Pt5Co2Sn in I4/mmm by LDA → magnetic moment 0.55 Bohr magnetons per atom